DFT results

According to hybrid DFT (HSE06), Cu2CaGeTe4 (I-42m) (-0.8% biaxial strain in the (100) plane) has a unit cell dimension c of 11.29 Å, a mass per unit volume of 5.111 g/cm3, a nearest-neighbor distance averaged over all atoms of 2.664 Å, a min. Ge–1NN distance of 2.595 Å, a distance from germanium to the furthest atom in its first coordination sphere of 2.595 Å and an ε_⊥ (normal to the (100) plane) of 1.037 %.
According to DFT (r2SCAN), LiHg2AlSe4 (I-4) ((110) in-plane biaxial strain of +3%) has a unit cell dimension c of 12.27 Å, a mass per unit volume of 5.780 g/cm3, a nearest-neighbor distance averaged over all atoms of 2.506 Å, a min. Se–1NN distance of 2.410 Å, a distance from selenium to the furthest atom in its first coordination sphere of 2.736 Å and an ε_⊥ (normal to the (110) plane) of -2.115 %.